Compound; Space group; Case; Functional; Remark; ΔE_f [eV]
ScHfPt; Pnma; neutral Pt vacancy, 24-atom cell, from the pure elements; SevenNet-l3i5 (machine-learned potential); -; 3.81
copper sulphate; #112; neutral Cu vacancy, 24 atoms per supercell, pure elements as reference; MACE-MPA-0 (machine-learned potential); -; 2.31
Sc2PdZn5; #11; neutral Zn vacancy (10-fold site), 32 atoms per supercell, pure elements as reference; MACE-MPA-0 (machine-learned potential); -; 0.24
LaYPd2; P4/mmm; neutral La vacancy, 32-atom cell, from the pure elements; r2SCAN+rVV10; doubtful; 1.28
Hf2Ti2SSe7; #156; neutral S on the Se site (site 5 of 7), 36 atoms per supercell, pure elements as reference; HSE06+D3(BJ); doubtful: it includes the strain energy of another functional's geometry; -0.50
CaLaPt4; #216; neutral Pt vacancy, 24 atoms per supercell, pure elements as reference; r2SCAN+SOC; -; 2.49
sodium orthothioborate; #15; neutral interstitial F atom, 28 atoms per supercell, pure elements as reference; hybrid DFT (HSE06); doubtful: it includes the strain energy of another functional's geometry; -1.44
LaPdGa2Al4; #123; neutral Ga vacancy, 32 atoms per supercell, pure elements as reference; hybrid DFT (HSE06); doubtful: it includes the strain energy of another functional's geometry; 1.74
MgRh2In; P4/mmm; neutral In vacancy, 32-atom cell, from the pure elements; DFT (r2SCAN); -; 4.12
LaSc2Zn; #123; neutral Zn vacancy, 32 atoms per supercell, pure elements as reference; r2SCAN+D3(BJ); -; 1.93
gold monoiodide; #12; neutral I vacancy, iodine-rich, 32 atoms/cell; rVV10; -; 2.05
Ba2Au4AgSi3; #115; neutral Ba vacancy, 30 atoms per supercell, pure elements as reference; TM; doubtful: it includes the strain energy of another functional's geometry; 4.19
beta-LiSn; -; neutral Sn vacancy (site 1 of 2), lithium-rich, 24 atoms/cell; DFT (LDA); doubtful: it includes the strain energy of another functional's geometry; 0.57
Zr3S2Se3Te; -; neutral Zr vacancy (next to 4 S and 2 Se) in a sheet, 27 atoms per supercell, pure elements as reference; DFT (r2SCAN); -; 6.46
La2Ni2GeSi; #187; neutral Ge vacancy, 24 atoms per supercell, pure elements as reference; MS1; doubtful: it includes the strain energy of another functional's geometry; 2.77
Mg2IrCu3; R-3m; neutral Mg-on-Ir antisite, 24-atom cell, from the pure elements; DFT (LDA); -; 0.95